HSE06 hybrid DFT gives Pt2CuGa [Pmmm] an E_form of -0.6 eV per atom. r2SCAN+rVV10 predicts that CdHgZn3S3Te2 [Cm] has an E_form of -0.6 eV per atom. HSE06 hybrid DFT gives Pb2GeSiSe8 [C2/m] an E_form of -0.1 eV per atom. GGA-PBEsol gives Cs5AgBr4 [I4/mmm] an E_form of -1.5 eV per atom. RPA@r2SCAN predicts that LiZnNO4 [I-4] has an E_form of -0.9 eV per atom. r2SCAN+D3(BJ) predicts that MgInAlSe4 [I-4] (remark: doubtful: it includes the strain energy of another functional's geometry) has an E_form of -1.0 eV per atom. r2SCAN+rVV10 gives Pb3MoO6 [R-3] an E_form of -1.6 eV per atom. r2SCAN+D3(BJ)-ATM predicts that K3AuS2 [R-3c] (remark: doubtful: it includes the strain energy of another functional's geometry) has an E_form of -1.2 eV per atom. N12 predicts that Li3Ag2HgAt6 [P31m] has an E_form of -0.6 eV per atom. PET-MAD-S 1.6 (machine-learned potential) predicts that Mg3GeN [Pm-3m] has an E_form of -0.6 eV per atom. r2SCAN meta-GGA gives ZrTi2Si6 [C222] an E_form of -0.5 eV per atom. vdW-DF2 predicts that Y4As3N [Pm-3m] has an E_form of -1.3 eV per atom. PET-MAD-S 1.6 (machine-learned potential) predicts that KCdF2Br [P4/mmm] has an E_form of -2.2 eV per atom. GGA-PBEsol gives VMoSiGe [Pmm2] an E_form of -0.2 eV per atom. GGA-PBEsol predicts that Ti2Sn2Te3SSe4 [P1] has an E_form of -0.4 eV per atom. GGA-PBEsol gives Ag2HgSiSe4 [Pmn21] an E_form of -0.2 eV per atom. GGA-PBEsol gives In2AlGaN2Sb2 [Pm] an E_form of 0.0 eV per atom. optB88-vdW predicts that Pb2Zn3STe4 [R3m] has an E_form of -0.3 eV per atom. r2SCAN+D3(BJ)-ATM gives In3AlP3As [Pmm2] an E_form of -0.4 eV per atom. r2SCAN meta-GGA gives Na3Ca3AsSb2 [P-62m] an E_form of -1.0 eV per atom. rVV10 gives SbP3S2Se4 [Cm] an E_form of -0.1 eV per atom. HSE06 hybrid DFT gives TiVWN3 [P-6] (remark: doubtful: it includes the strain energy of another functional's geometry) an E_form of -1.2 eV per atom. GGA-PBEsol gives MgZn4Se5 [I-4m2] an E_form of -0.8 eV per atom. vdW-DF3-opt1 predicts that Cd5HgS4Te2 [P3m1] has an E_form of -0.5 eV per atom. GGA-PBEsol gives In2BSb3 [I-4m2] an E_form of 0.3 eV per atom. PET-OMat-S (machine-learned potential) predicts that TiWCN [I41md] has an E_form of -0.7 eV per atom. HSE06 hybrid DFT predicts that Be2Si2PSb3 [C2] has an E_form of -0.1 eV per atom. r2SCAN+SOC predicts that Mo3Cu [Immm] has an E_form of 0.3 eV per atom. r2SCAN meta-GGA gives ZrTiTa2Nb4Ge4 [I4mm] an E_form of -0.5 eV per atom. OFR2 gives Hf2NbN [Cmmm] an E_form of -0.9 eV per atom. GGA-PBEsol gives Sc2RhZn [Fm-3m] an E_form of -0.7 eV per atom. r2SCAN+D3(BJ) gives LaHBr2 [P63/mmc] an E_form of -2.0 eV per atom.